Relaxed structures from a DFT study of one He atom in amorphous SiOₓ with x = 1.75 (modelled as Si40O70)

They can include metastable forms, forms that only their symmetry keeps from distorting, and reference structures, such as a clean host or a free molecule. Many lattices were held, and may come from another functional. Learned potentials proposed many of the starting structures, and made any amorphous part.

A cell of the film with one added He (1 He, 70 O and 40 Si atoms), relaxed in r2SCAN+rVV10:
111
Lattice="11.6519 -0.2501 0.1872 -0.25 11.7529 0.1363 0.1864 0.1357 11.909" pbc="T T T"
O 5.389 3.033 0.191
O 11.43 2.789 0.532
Si 6.365 8.534 0.719
O 7.87 3.712 0.977
O 2.214 7.114 1.019
Si 11.213 4.275 1.174
O 7.874 8.448 1.31
Si 2.758 1.562 1.598
He 8.538 11.532 1.64
Si 9.031 4.495 1.819
O 1.266 0.966 1.926
O 8.696 6.066 2.012
O 5.375 8.253 1.98
O 2.918 3.043 2.253
O 0.302 4.695 2.419
Si 8.685 7.624 2.431
O 4.152 10.454 2.443
Si 2.175 7.861 2.473
O 10.156 8.279 2.484
O 1.071 9.06 2.512
Si 4.215 0.21 2.847
Si 4.21 8.897 2.911
Si 0.217 0.676 3.145
O 5.657 0.94 3.086
O 10.704 1.551 3.341
O 9.137 3.757 3.259
Si 11.263 9.083 3.343
O 10.999 10.684 3.329
O 1.706 6.721 3.534
Si 2.962 3.748 3.715
Si 1.179 5.184 3.683
O 8.165 1.403 3.796
O 4.375 4.546 3.836
O 7.986 7.758 3.887
Si 9.457 2.359 3.989
O 3.496 0.055 4.317
Si 6.625 1.45 4.271
O 6.695 5.524 4.531
O 4.572 8.8 4.495
O 0.986 0.791 4.578
O 6.268 2.947 4.762
O 11.227 8.453 4.831
O 2.937 2.572 4.85
Si 5.597 4.395 4.889
O 0.244 5.17 5.03
Si 7.185 6.979 5.066
Si 2.495 1.022 5.157
O 9.723 2.763 5.535
O 6.496 0.481 5.558
Si 5.331 8.184 5.797
O 2.476 5.49 6.229
O 8.204 6.724 6.314
O 4.995 4.63 6.386
Si 0.881 5.674 6.441
Si 11.144 8.219 6.425
O 4.361 7.179 6.621
O 0.458 7.218 6.707
O 5.649 9.351 6.882
O -0.061 9.911 6.87
Si 7.196 0.438 7.025
O 8.757 0.882 6.996
Si 3.899 5.678 6.966
Si 9.6 2.258 7.058
Si 9.028 7.774 7.271
O 8.235 9.214 7.319
Si 2.529 0.925 7.474
O 11.085 2.034 7.67
O 2.072 2.486 7.707
O 0.47 4.688 7.663
Si 6.866 9.977 7.751
O 6.39 1.48 7.998
O 8.794 3.279 8.029
Si 0.657 3.142 8.131
O 3.943 0.579 8.194
Si 0.002 10.619 8.317
O 1.177 11.709 8.298
O 3.679 5.444 8.537
Si 5.177 1.218 9.037
O 10.267 11.065 9.028
Si 8.93 6.899 9.42
O 0.281 9.428 9.379
O 6.632 9.808 9.364
Si 8.794 3.844 9.542
O 9.361 5.345 9.476
O 4.609 2.548 9.732
O 0.625 3.028 9.74
O 7.384 7.029 9.899
Si 3.576 5.892 10.078
O 5.78 0.242 10.194
O 7.348 3.803 10.274
O 2.215 6.726 10.35
O 4.802 6.896 10.391
O 9.756 3.004 10.514
O 9.915 7.647 10.46
Si 6.69 10.892 10.582
Si 9.795 11.312 10.579
O 8.188 11.551 10.613
Si 11.042 8.726 10.846
Si 11.147 2.364 11.003
O 3.583 4.559 11.014
O 10.877 0.781 11.084
Si 6.264 6.988 11.078
Si 4.21 3.073 11.207
O 10.254 10.011 11.44
Si 1.371 7.007 11.701
O 0.448 8.328 11.666
Si 6.875 4.091 11.813
O 3.204 2.003 11.918
O 0.396 5.74 11.888
O 6.464 5.641 11.959
O 6.371 10.152 11.978

A cell of the film with one added He (1 He, 70 O and 40 Si atoms), relaxed in r2SCAN+rVV10:
111
Lattice="11.6519 -0.2501 0.1872 -0.25 11.7529 0.1363 0.1864 0.1357 11.909" pbc="T T T"
O 5.398 3.026 0.183
O 11.418 2.782 0.529
Si 6.365 8.53 0.716
O 7.878 3.716 0.965
O 2.221 7.107 1.014
Si 11.216 4.269 1.17
O 7.874 8.451 1.309
Si 2.763 1.557 1.593
Si 9.035 4.498 1.813
O 1.269 0.963 1.919
O 8.696 6.068 2.01
O 5.375 8.246 1.976
O 2.926 3.037 2.251
O 0.308 4.683 2.414
Si 8.685 7.626 2.43
O 4.153 10.447 2.444
Si 2.177 7.854 2.468
O 10.158 8.277 2.483
O 1.073 9.054 2.505
Si 4.216 0.204 2.845
Si 4.211 8.889 2.91
Si 0.221 0.675 3.139
O 5.657 0.937 3.079
O 10.709 1.55 3.335
O 9.141 3.755 3.252
Si 11.267 9.081 3.338
O 11.004 10.682 3.324
O 1.704 6.715 3.528
Si 2.968 3.742 3.712
Si 1.184 5.176 3.678
O 8.168 1.398 3.775
O 4.382 4.541 3.832
O 7.987 7.758 3.886
Si 9.459 2.355 3.978
O 3.5 0.052 4.316
Si 6.631 1.445 4.26
O 6.701 5.518 4.526
O 4.573 8.79 4.493
O 0.99 0.791 4.572
O 2.943 2.569 4.85
O 6.277 2.942 4.756
O 11.234 8.453 4.827
Si 5.604 4.389 4.884
O 0.249 5.16 5.026
Si 7.188 6.974 5.063
Si 2.499 1.018 5.155
O 6.507 0.474 5.546
O 9.718 2.755 5.526
Si 5.333 8.177 5.796
O 2.481 5.482 6.224
O 8.207 6.719 6.311
O 5.001 4.624 6.381
Si 0.886 5.666 6.436
Si 11.149 8.213 6.42
O 4.364 7.173 6.621
O 0.462 7.211 6.699
O 5.652 9.342 6.881
O -0.055 9.901 6.872
Si 7.197 0.432 7.018
O 8.759 0.877 6.999
Si 3.904 5.67 6.962
Si 9.599 2.255 7.052
Si 9.032 7.77 7.267
O 8.239 9.21 7.313
Si 2.528 0.918 7.472
O 11.083 2.033 7.664
O 2.071 2.479 7.709
O 0.475 4.684 7.659
Si 6.869 9.971 7.747
O 6.386 1.475 7.985
O 8.792 3.281 8.018
Si 0.656 3.138 8.129
O 3.942 0.571 8.193
Si 0.005 10.609 8.32
O 1.177 11.703 8.299
O 3.683 5.434 8.533
Si 5.179 1.212 9.03
O 10.269 11.05 9.031
Si 8.935 6.894 9.416
O 0.288 9.419 9.382
O 6.638 9.8 9.36
Si 8.795 3.844 9.533
O 9.375 5.341 9.47
O 4.613 2.542 9.727
O 0.619 3.026 9.737
O 7.39 7.016 9.897
Si 3.583 5.887 10.073
O 5.787 0.237 10.185
O 7.349 3.815 10.264
O 2.222 6.722 10.345
O 4.807 6.895 10.381
O 9.748 2.991 10.503
O 9.914 7.646 10.458
Si 6.692 10.884 10.579
Si 9.799 11.301 10.583
O 8.192 11.537 10.62
Si 11.047 8.717 10.848
Si 11.141 2.358 10.998
O 3.593 4.556 11.011
O 10.878 0.774 11.082
Si 6.267 6.984 11.073
Si 4.217 3.068 11.203
He 2.964 10.072 11.272
O 10.266 10.005 11.446
Si 1.379 6.997 11.697
O 0.447 8.311 11.667
Si 6.879 4.092 11.806
O 3.21 2 11.914
O 0.41 5.724 11.881
O 6.457 5.638 11.96
O 6.363 10.147 11.974

A cell of the film with one added He (1 He, 70 O and 40 Si atoms), relaxed in r2SCAN+rVV10:
111
Lattice="11.6519 -0.2501 0.1872 -0.25 11.7529 0.1363 0.1864 0.1357 11.909" pbc="T T T"
O 5.392 3.026 0.188
O 11.421 2.79 0.529
Si 6.36 8.529 0.722
O 7.875 3.709 0.968
O 2.217 7.113 1.018
Si 11.211 4.275 1.174
O 7.869 8.449 1.314
Si 2.755 1.556 1.597
Si 9.029 4.495 1.816
O 1.262 0.961 1.922
O 8.687 6.064 2.012
O 5.371 8.246 1.983
O 2.917 3.037 2.252
O 0.303 4.688 2.419
Si 8.68 7.622 2.433
O 4.154 10.448 2.45
Si 2.173 7.858 2.474
O 10.155 8.271 2.483
O 1.068 9.056 2.511
Si 4.21 0.204 2.851
Si 4.208 8.89 2.916
Si 0.212 0.672 3.141
O 5.647 0.942 3.089
O 10.701 1.547 3.336
O 9.134 3.753 3.254
Si 11.26 9.079 3.341
O 10.994 10.68 3.323
O 1.702 6.716 3.531
Si 2.962 3.741 3.714
Si 1.18 5.178 3.682
O 8.161 1.396 3.783
O 4.378 4.536 3.835
O 7.986 7.754 3.891
Si 9.452 2.353 3.982
O 3.489 0.047 4.319
Si 6.624 1.446 4.269
O 6.694 5.52 4.535
O 4.567 8.787 4.5
O 0.98 0.787 4.574
O 2.933 2.566 4.849
O 6.274 2.943 4.766
O 11.225 8.453 4.83
Si 5.598 4.389 4.89
O 0.246 5.163 5.03
Si 7.185 6.975 5.069
Si 2.488 1.016 5.157
O 9.715 2.755 5.528
O 6.499 0.475 5.556
Si 5.33 8.178 5.803
O 2.476 5.492 6.23
O 8.203 6.72 6.318
O 4.992 4.624 6.386
Si 0.881 5.672 6.441
Si 11.141 8.218 6.424
O 4.366 7.175 6.634
O 0.455 7.216 6.704
O 5.648 9.348 6.884
O -0.065 9.91 6.871
Si 7.194 0.434 7.025
O 8.756 0.879 7
Si 3.899 5.672 6.97
Si 9.596 2.256 7.053
Si 9.027 7.772 7.274
O 8.233 9.211 7.319
Si 2.524 0.923 7.474
O 11.081 2.035 7.664
O 2.068 2.484 7.707
O 0.47 4.688 7.663
Si 6.865 9.974 7.753
O 6.386 1.477 7.995
O 8.79 3.28 8.022
Si 0.653 3.14 8.13
O 3.939 0.578 8.191
Si -0.004 10.618 8.318
O 1.172 11.708 8.301
O 3.676 5.431 8.539
Si 5.174 1.214 9.035
O 10.262 11.062 9.034
Si 8.932 6.896 9.423
O 0.275 9.424 9.377
He 3.485 9.512 9.417
O 6.633 9.802 9.366
Si 8.791 3.843 9.536
O 9.366 5.342 9.473
O 4.608 2.544 9.732
O 0.617 3.023 9.738
O 7.387 7.021 9.904
Si 3.577 5.883 10.079
O 5.776 0.236 10.19
O 7.344 3.809 10.268
O 2.218 6.721 10.351
O 4.805 6.887 10.388
O 9.747 2.995 10.506
O 9.915 7.641 10.466
Si 6.685 10.886 10.585
Si 9.791 11.307 10.586
O 8.184 11.543 10.625
Si 11.042 8.722 10.848
Si 11.139 2.361 11.001
O 3.583 4.553 11.018
O 10.871 0.778 11.091
Si 6.264 6.982 11.08
Si 4.211 3.067 11.208
O 10.256 10.007 11.445
Si 1.375 7.004 11.701
O 0.453 8.326 11.664
Si 6.875 4.089 11.81
O 3.205 1.996 11.918
O 0.399 5.739 11.889
O 6.46 5.636 11.965
O 6.359 10.146 11.979

A cell of the film with one added He (1 He, 70 O and 40 Si atoms), relaxed in r2SCAN+rVV10:
111
Lattice="11.6519 -0.2501 0.1872 -0.25 11.7529 0.1363 0.1864 0.1357 11.909" pbc="T T T"
O 5.366 3.034 0.203
O 11.398 2.795 0.545
Si 6.339 8.537 0.735
O 7.848 3.719 0.985
O 2.192 7.121 1.033
Si 11.189 4.281 1.186
O 7.848 8.459 1.328
Si 2.73 1.566 1.609
Si 9.007 4.504 1.828
O 1.238 0.966 1.934
O 8.667 6.074 2.02
O 5.349 8.255 1.996
O 2.887 3.045 2.269
O 0.276 4.701 2.433
Si 8.659 7.63 2.445
Si 2.15 7.867 2.488
O 10.133 8.279 2.499
O 1.047 9.067 2.526
O 4.13 10.458 2.461
Si 4.187 0.216 2.86
Si 4.186 8.901 2.929
O 5.626 0.951 3.097
Si 0.189 0.68 3.154
O 9.113 3.766 3.269
O 10.969 10.689 3.338
O 10.681 1.559 3.35
Si 11.238 9.089 3.356
O 1.679 6.727 3.547
Si 2.934 3.751 3.73
Si 1.153 5.19 3.697
O 8.139 1.407 3.791
O 4.351 4.543 3.848
O 7.963 7.76 3.903
Si 9.43 2.364 3.994
O 3.469 0.062 4.33
Si 6.603 1.455 4.278
O 6.667 5.528 4.543
O 4.548 8.802 4.513
O 0.958 0.794 4.588
O 6.25 2.95 4.777
O 11.204 8.462 4.846
O 2.905 2.578 4.867
Si 5.573 4.396 4.901
O 0.218 5.176 5.045
Si 7.161 6.981 5.08
Si 2.466 1.026 5.171
O 9.689 2.764 5.542
O 6.481 0.482 5.563
Si 5.308 8.187 5.814
O 2.452 5.495 6.24
O 8.179 6.721 6.327
O 4.969 4.63 6.399
Si 11.119 8.223 6.439
Si 0.858 5.68 6.455
O 4.34 7.18 6.638
O 0.437 7.226 6.72
O 5.625 9.35 6.903
O -0.094 9.915 6.889
Si 7.171 0.439 7.035
O 8.732 0.887 7.015
Si 3.876 5.679 6.979
Si 9.572 2.264 7.068
Si 9.004 7.771 7.284
O 8.212 9.212 7.333
Si 2.499 0.929 7.488
O 11.057 2.045 7.678
O 2.045 2.491 7.723
O 0.448 4.696 7.678
Si 6.846 9.979 7.766
O 6.358 1.479 8.003
O 8.766 3.289 8.037
Si 0.63 3.148 8.144
O 3.912 0.579 8.21
Si -0.029 10.625 8.335
O 1.145 11.717 8.313
O 3.653 5.444 8.549
Si 5.149 1.219 9.048
O 10.236 11.068 9.05
Si 8.908 6.898 9.435
O 0.256 9.436 9.398
O 6.619 9.813 9.38
O 9.343 5.344 9.499
Si 8.768 3.845 9.554
O 4.585 2.55 9.745
O 0.594 3.032 9.752
O 7.363 7.029 9.914
Si 3.554 5.897 10.09
O 5.755 0.244 10.204
O 7.321 3.809 10.284
O 2.195 6.733 10.364
O 4.781 6.902 10.399
O 9.724 2.992 10.52
O 9.891 7.651 10.472
Si 6.666 10.896 10.6
Si 9.77 11.314 10.604
O 8.163 11.555 10.645
Si 11.018 8.729 10.863
Si 11.119 2.364 11.017
O 3.563 4.565 11.027
O 10.858 0.78 11.107
Si 6.241 6.991 11.091
Si 4.186 3.077 11.22
O 10.23 10.012 11.462
He 2.203 10.826 11.537
Si 1.351 7.011 11.715
O 0.422 8.326 11.682
Si 6.85 4.095 11.824
O 3.177 2.011 11.931
O 0.38 5.74 11.899
O 6.434 5.643 11.973
O 6.337 10.155 11.993

A cell of the film with one added He (1 He, 70 O and 40 Si atoms), relaxed in r2SCAN+rVV10:
111
Lattice="11.6519 -0.2501 0.1872 -0.25 11.7529 0.1363 0.1864 0.1357 11.909" pbc="T T T"
O 5.414 3.025 0.185
O 11.451 2.786 0.527
Si 6.389 8.527 0.717
O 7.896 3.706 0.968
O 2.239 7.111 1.014
Si 11.235 4.271 1.171
O 7.898 8.445 1.308
Si 2.78 1.556 1.594
He 8.372 11.458 1.657
Si 9.053 4.49 1.814
O 1.288 0.959 1.923
O 8.715 6.061 2.009
O 5.4 8.247 1.978
O 2.941 3.037 2.251
O 0.325 4.69 2.416
Si 8.709 7.619 2.429
O 4.179 10.449 2.442
Si 2.2 7.856 2.469
O 10.183 8.268 2.48
O 1.096 9.055 2.51
Si 4.236 0.205 2.844
Si 4.234 8.892 2.909
Si 0.238 0.669 3.141
O 5.673 0.942 3.086
O 10.724 1.543 3.333
O 9.159 3.751 3.254
Si 11.287 9.076 3.34
O 11.02 10.677 3.326
O 1.731 6.715 3.529
Si 2.983 3.741 3.713
Si 1.203 5.179 3.68
O 8.185 1.397 3.791
O 4.396 4.539 3.836
O 8.012 7.754 3.885
Si 9.478 2.352 3.982
O 3.512 0.047 4.311
Si 6.647 1.448 4.268
O 6.715 5.522 4.528
O 4.594 8.794 4.494
O 1.004 0.785 4.576
O 2.957 2.564 4.847
O 6.296 2.946 4.76
O 11.251 8.446 4.828
Si 5.62 4.391 4.887
O 0.267 5.168 5.027
Si 7.208 6.976 5.063
Si 2.514 1.014 5.154
O 9.748 2.756 5.527
O 6.517 0.478 5.555
Si 5.354 8.179 5.795
O 2.5 5.486 6.226
O 8.227 6.719 6.311
O 5.019 4.624 6.385
Si 0.906 5.669 6.439
Si 11.167 8.213 6.422
O 4.387 7.173 6.62
O 0.483 7.214 6.705
O 5.672 9.343 6.882
O -0.04 9.907 6.866
Si 7.218 0.434 7.021
O 8.78 0.877 6.992
Si 3.923 5.672 6.964
Si 9.624 2.253 7.051
Si 9.051 7.768 7.269
O 8.259 9.209 7.315
Si 2.553 0.917 7.471
O 11.108 2.029 7.664
O 2.096 2.479 7.705
O 0.495 4.682 7.66
Si 6.891 9.972 7.748
O 6.414 1.475 7.995
O 8.818 3.277 8.02
Si 0.68 3.135 8.127
O 3.968 0.572 8.189
Si 0.024 10.614 8.314
O 1.202 11.701 8.298
O 3.701 5.437 8.535
Si 5.2 1.212 9.034
O 10.291 11.062 9.027
Si 8.952 6.894 9.417
O 0.298 9.419 9.373
O 6.657 9.803 9.36
Si 8.817 3.839 9.535
O 9.385 5.34 9.474
O 4.63 2.542 9.729
O 0.646 3.019 9.736
O 7.406 7.023 9.894
Si 3.599 5.887 10.076
O 5.803 0.236 10.191
O 7.37 3.797 10.266
O 2.237 6.72 10.347
O 4.824 6.892 10.389
O 9.777 2.996 10.505
O 9.935 7.64 10.461
Si 6.713 10.886 10.579
Si 9.818 11.306 10.578
O 8.211 11.545 10.613
Si 11.063 8.719 10.843
Si 11.168 2.358 10.999
O 3.607 4.554 11.012
O 10.897 0.776 11.087
Si 6.287 6.982 11.075
Si 4.233 3.067 11.204
O 10.277 10.006 11.438
Si 1.395 7.003 11.697
O 0.471 8.322 11.662
Si 6.899 4.084 11.806
O 3.226 1.999 11.915
O 0.419 5.736 11.886
O 6.485 5.633 11.953
O 6.391 10.145 11.974

A cell of the film with one added He (1 He, 70 O and 40 Si atoms), relaxed in r2SCAN+rVV10:
111
Lattice="11.7108 -0.0934 -0.024 -0.0935 11.9076 -0.0671 -0.0239 -0.0672 11.7924" pbc="T T T"
Si 10.566 4.685 -0.003
O 1.154 8.409 0.007
O 2.138 5.911 0.235
Si 7.892 5.984 0.165
O 11.225 6.171 0.157
O 0.192 1.278 0.407
O 4.132 4.176 0.412
O 9.011 4.835 0.422
Si 8.365 0.295 0.527
Si 5.74 3.972 0.517
O 6.449 5.419 0.598
O 10.612 10.034 0.715
O 6.852 11.476 0.834
Si 6.284 9.948 0.854
O 11.337 3.682 0.974
O 8.249 7.305 1.001
Si 0.328 2.428 1.526
O 4.811 9.899 1.541
O 1.919 2.64 1.751
O 8.943 0.974 1.886
O 5.984 3.215 1.937
Si 7.736 8.489 1.975
Si 10.491 9.839 2.327
O 2.663 8.658 2.591
O 9.046 9.177 2.64
O 11.237 1.87 2.843
O -0.013 8.982 2.817
Si 3.852 9.754 2.823
Si 2.821 3.054 3.046
Si 9.99 0.864 3.131
O 3.151 11.192 3.104
O 10.514 11.263 3.11
O 6.845 7.844 3.163
Si 5.097 3.58 3.266
O 2.109 4.43 3.517
Si 1.325 8.408 3.507
O 5.16 5.189 3.559
O 1.09 6.836 3.85
O 2.649 1.785 4.063
O 4.794 9.306 4.075
Si 3.309 0.355 4.388
O 9.205 1.267 4.499
Si 5.925 8.182 4.456
O 5.724 2.892 4.602
Si 1.885 5.617 4.571
O 4.881 0.475 4.76
Si 4.893 6.135 4.868
O 1.59 9.222 4.861
O 3.284 6.246 5.098
Si 5.855 1.546 5.513
O 6.93 8.781 5.594
O 2.347 11.694 5.552
Si 8.144 0.938 5.707
O 1.112 4.875 5.786
O 8.1 11.214 5.773
Si 1.99 10.208 6.048
O 5.498 5.397 6.165
He 11.626 1.113 6.385
Si 7.216 10.083 6.514
O 3.301 9.591 6.787
O 5.766 10.736 6.819
O 5.232 1.751 7.029
O 0.731 10.324 7.043
O 8.589 1.675 7.114
O 7.182 3.875 7.438
Si 0.943 4.505 7.354
Si 6.266 5.195 7.543
O 0.866 7.73 7.497
O 11.123 3.956 7.594
Si 4.463 10.28 7.659
O 1.799 3.228 7.92
O 7.176 6.5 7.854
O 7.947 9.726 7.9
Si 0.337 9.159 8.082
Si 8.219 2.858 8.209
O 10.464 9.055 8.232
O 3.895 11.653 8.3
Si 1.494 6.496 8.354
Si 4.758 1.169 8.474
O 3.119 6.647 8.475
O 9.625 5.809 8.571
Si 10.027 4.234 8.744
O 5.199 5.012 8.748
O 4.966 9.213 8.739
Si 8.357 6.753 8.947
Si 8.984 8.955 8.87
O 3.738 2.168 9.211
Si 2.179 2.547 9.348
O 1.135 9.449 9.441
O 6.026 0.973 9.471
Si 4.149 5.951 9.547
O 1.288 1.254 9.769
O 0.87 6.6 9.847
Si 7.083 2.04 10.115
O 10.627 4.055 10.26
O 4.919 7.157 10.323
Si 4.798 8.765 10.272
O 10.885 11.438 10.322
O 7.815 6.254 10.387
O 9.011 9.614 10.356
O 2.046 3.638 10.551
O 3.376 9.267 10.834
Si 0.638 0.331 10.938
Si 1.794 9.536 10.901
O 6.259 3.125 11.011
O 6.014 9.389 11.118
O 8.092 1.339 11.168
Si 3.029 4.777 11.191
Si 9.784 10.698 11.289
O 1.546 11.06 11.402
Si 0.906 6.775 11.452

A cell of the film with one added He (1 He, 70 O and 40 Si atoms), relaxed in r2SCAN+rVV10:
111
Lattice="11.7108 -0.0934 -0.024 -0.0935 11.9076 -0.0671 -0.0239 -0.0672 11.7924" pbc="T T T"
Si 10.567 4.688 -0.002
O 1.152 8.413 0.007
O 2.139 5.916 0.234
Si 7.892 5.986 0.163
O 11.226 6.174 0.158
O 0.191 1.28 0.407
O 4.132 4.18 0.41
O 9.011 4.838 0.423
Si 8.366 0.299 0.528
Si 5.741 3.975 0.516
O 6.45 5.422 0.598
O 10.612 10.035 0.713
O 6.853 11.48 0.834
Si 6.284 9.953 0.853
O 11.337 3.685 0.974
O 8.248 7.309 0.997
Si 0.328 2.43 1.525
O 4.811 9.904 1.54
O 1.92 2.643 1.75
O 8.943 0.978 1.889
O 5.985 3.217 1.935
Si 7.735 8.492 1.972
Si 10.492 9.841 2.325
O 2.663 8.663 2.592
O 9.046 9.18 2.637
O 11.239 1.872 2.842
O -0.013 8.982 2.815
Si 3.852 9.759 2.822
Si 2.822 3.058 3.045
Si 9.992 0.866 3.132
O 3.153 11.197 3.104
O 10.515 11.264 3.107
O 6.844 7.846 3.16
Si 5.098 3.582 3.264
O 2.11 4.434 3.515
Si 1.324 8.412 3.507
O 5.161 5.191 3.557
O 1.091 6.84 3.851
O 2.65 1.791 4.062
O 4.796 9.309 4.074
Si 3.307 0.36 4.39
O 9.211 1.267 4.503
Si 5.925 8.184 4.453
O 5.724 2.893 4.6
Si 1.886 5.62 4.57
O 4.878 0.477 4.766
Si 4.895 6.137 4.866
O 1.587 9.227 4.861
O 3.286 6.247 5.098
He 10.055 7.974 5.406
Si 5.856 1.549 5.513
O 2.339 11.7 5.55
O 6.931 8.783 5.592
Si 8.146 0.94 5.707
O 1.113 4.878 5.785
O 8.101 11.216 5.773
Si 1.985 10.214 6.046
O 5.503 5.399 6.162
Si 7.216 10.084 6.513
O 3.297 9.599 6.784
O 5.766 10.737 6.819
O 5.235 1.757 7.03
O 0.726 10.328 7.042
O 8.591 1.677 7.115
O 7.183 3.878 7.439
Si 0.943 4.508 7.354
Si 6.268 5.198 7.542
O 0.863 7.734 7.497
O 11.124 3.957 7.594
Si 4.461 10.286 7.657
O 1.8 3.232 7.92
O 7.178 6.503 7.853
O 7.948 9.724 7.898
Si 0.339 9.164 8.084
Si 8.22 2.86 8.209
O 10.467 9.058 8.243
O 3.895 11.659 8.296
Si 1.492 6.501 8.353
Si 4.759 1.174 8.474
O 3.117 6.651 8.475
O 9.627 5.813 8.569
Si 10.027 4.237 8.744
O 5.198 5.017 8.746
O 4.96 9.218 8.739
Si 8.358 6.755 8.946
Si 8.984 8.958 8.873
O 3.739 2.173 9.212
Si 2.18 2.551 9.349
O 1.144 9.453 9.439
O 6.027 0.976 9.471
Si 4.149 5.956 9.546
O 1.289 1.258 9.771
O 0.868 6.604 9.846
Si 7.084 2.043 10.115
O 10.626 4.059 10.26
O 4.92 7.161 10.321
Si 4.797 8.769 10.272
O 10.885 11.44 10.321
O 7.815 6.253 10.385
O 9.006 9.621 10.357
O 2.046 3.643 10.55
O 3.377 9.27 10.84
Si 0.638 0.334 10.938
Si 1.795 9.54 10.903
O 6.259 3.129 11.009
O 6.014 9.395 11.116
O 8.092 1.344 11.17
Si 3.03 4.781 11.189
Si 9.784 10.702 11.289
O 1.547 11.063 11.403
Si 0.905 6.778 11.451

A cell of the film with one added He (1 He, 70 O and 40 Si atoms), relaxed in r2SCAN+rVV10:
111
Lattice="11.7108 -0.0934 -0.024 -0.0935 11.9076 -0.0671 -0.0239 -0.0672 11.7924" pbc="T T T"
Si 10.564 4.684 -0.005
O 1.151 8.409 0.005
O 2.136 5.911 0.232
Si 7.89 5.984 0.162
O 11.223 6.17 0.154
He 4.198 0.959 0.357
O 0.192 1.278 0.406
O 4.13 4.176 0.408
O 9.008 4.834 0.418
Si 8.362 0.296 0.527
Si 5.738 3.972 0.514
O 6.447 5.42 0.595
O 10.61 10.033 0.712
O 6.85 11.476 0.834
Si 6.282 9.949 0.852
O 11.335 3.682 0.972
O 8.247 7.304 0.998
Si 0.326 2.428 1.524
O 4.809 9.9 1.539
O 1.917 2.641 1.75
O 8.939 0.976 1.887
O 5.983 3.215 1.933
Si 7.734 8.488 1.972
Si 10.489 9.838 2.324
O 2.661 8.659 2.59
O 9.045 9.175 2.638
O 11.235 1.87 2.841
O -0.014 8.981 2.814
Si 3.85 9.755 2.821
Si 2.821 3.056 3.043
Si 9.989 0.864 3.13
O 3.15 11.194 3.101
O 10.511 11.263 3.106
O 6.841 7.843 3.159
Si 5.097 3.581 3.263
O 2.109 4.432 3.514
Si 1.323 8.409 3.506
O 5.159 5.19 3.557
O 1.089 6.838 3.85
O 2.649 1.788 4.061
O 4.792 9.307 4.074
Si 3.307 0.357 4.386
O 9.208 1.265 4.501
Si 5.922 8.182 4.453
O 5.725 2.891 4.598
Si 1.884 5.617 4.569
O 4.878 0.475 4.759
Si 4.892 6.135 4.865
O 1.587 9.225 4.859
O 3.284 6.245 5.097
Si 5.855 1.546 5.51
O 2.341 11.697 5.549
O 6.929 8.781 5.59
Si 8.144 0.937 5.706
O 1.111 4.875 5.783
O 8.099 11.214 5.772
Si 1.986 10.211 6.045
O 5.5 5.397 6.161
Si 7.214 10.082 6.512
O 3.297 9.594 6.783
O 5.764 10.735 6.816
O 5.232 1.754 7.026
O 0.727 10.326 7.041
O 8.589 1.675 7.113
O 7.18 3.875 7.438
Si 0.94 4.505 7.352
Si 6.266 5.195 7.541
O 0.864 7.732 7.495
O 11.121 3.955 7.591
Si 4.46 10.282 7.656
O 1.795 3.227 7.918
O 7.177 6.5 7.851
O 7.943 9.723 7.898
Si 0.335 9.16 8.079
Si 8.218 2.857 8.208
O 10.462 9.057 8.231
O 3.893 11.655 8.294
Si 1.491 6.497 8.351
Si 4.756 1.171 8.47
O 3.116 6.647 8.473
O 9.625 5.81 8.571
Si 10.025 4.234 8.742
O 5.198 5.016 8.745
O 4.961 9.215 8.738
Si 8.356 6.753 8.945
Si 8.982 8.956 8.868
O 3.736 2.169 9.207
Si 2.177 2.547 9.346
O 1.133 9.449 9.438
O 6.024 0.973 9.468
Si 4.146 5.953 9.545
O 1.289 1.253 9.769
O 0.867 6.6 9.844
Si 7.081 2.04 10.113
O 10.626 4.054 10.258
O 4.915 7.159 10.322
Si 4.794 8.767 10.27
O 10.881 11.44 10.321
O 7.812 6.254 10.384
O 9.008 9.616 10.354
O 2.044 3.638 10.548
O 3.373 9.269 10.833
Si 0.636 0.331 10.937
Si 1.79 9.536 10.9
O 6.256 3.125 11.008
O 6.011 9.392 11.115
O 8.089 1.339 11.167
Si 3.027 4.777 11.188
Si 9.781 10.699 11.288
Si 0.903 6.774 11.449
O 1.541 11.058 11.402
